First-principles data

crystal  symmetry  system  observed  theory  remark  result
orthorhombic ordered In0.25Al0.75  Pmmm  -  -  DFT-PBE  -  density of states within about 0.2 eV of the Fermi energy 0.418 states/eV per atom
monoclinic KO3Cl  P21/m  (010) surface, 16.8 Å film  -  DFT-PBEsol  -  E_vac − E_CBM 1.58 eV
monoclinic ordered BiSbSe0.5Te2.5  Pm  two-dimensional (2D) nanosheet, 1L nanosheet  -  vdW-DF-cx  doubtful  E_vac − E_VBM 5.41 eV
WSSe  -  sheet  -  DFT (LDA)  doubtful  E_vac − E_CBM 3.60 eV
CdHgAsI  R3m  (11-20) surface, 4.6 Å film  -  DFT-PBE  -  surface energy 0.08 J m-2
rhombohedral molybdenum tungsten nitride (MoW2N3)  R32  neutral v(N) defect, calculated in a cell of 24 atoms  -  DFT (r2SCAN)  -  density of states within about 0.4 eV of the Fermi energy 0.431 states/eV per atom
orthorhombic ordered In0.25Al0.125Ga0.625  Fmmm  Hg(Ga) defect (12-fold site), doped with 5% mercury  -  DFT-PBE  -  density of states within about 0.4 eV of the Fermi energy 0.405 states/eV per atom
rhombohedral InAlAsBi (11-20) surface  R3m  thickness t = 6.7 Å  -  DFT (r2SCAN)  -  avg. NN distance rNN 2.567 Å; film thickness measured between the outermost atomic centers 5.090 Å; minimum distance between any two atoms 2.413 Å
AgAuTe  Cmcm  -  -  PBEsol+D3(BJ)  doubtful: it includes the strain energy of another functional's geometry  ΔHf 0.30 eV atom⁻¹
monoclinic SnGeSiN4  Pm  neutral v(Sn) defect (site 1 of 2), 28 atoms per supercell, pure elements as reference  -  DFT (r2SCAN)  doubtful: it includes the strain energy of another functional's geometry  ΔEf 7.06 eV
rhombohedral ordered Cd0.5Hg0.5S0.5Se0.5 (11-20) surface  R3m  thickness t = 6.4 Å  -  PBE+D3  -  E_vac − E_VBM 5.59 eV
orthorhombic ordered Pb2Hf0.5Zr0.5SnO6  Amm2  -  -  DFT-PBEsol  -  calculated density 9.078 g cm⁻³; avg. NN distance rNN 2.129 Å; lattice parameter a 8.160 Å; cell parameter along the b axis 8.207 Å; cell length c 8.346 Å; average nearest-neighbor distance around Hf (CN = 6) 2.067 Å
orthorhombic ordered Al0.5Ga0.5P0.75As0.25  Amm2  -  -  MS2  -  cell volume per atom 20.9 Å³ per atom
rhombohedral Co-Pt-Ni compound Co2PtNi2 (11-20) surface  R3m  thickness t = 5.1 Å  -  DFT-PBEsol  -  surface energy 2.43 J m-2
monoclinic sodium silver indium sulfide (Na2AgIn3S6)  C2/m  (010) slab, thickness t = 17.0 Å  -  DFT-PBEsol  -  E_vac − E_CBM 3.80 eV
keatite (SiO2)  P43212  -  SiO2 (alpha quartz, P3121): formation enthalpy -910.7 kJ/mol, or -3.146 eV/atom (single crystal, 298.15 K)  MACE-MPA-0 (machine-learned potential)  -  ΔHf -2.97 eV atom⁻¹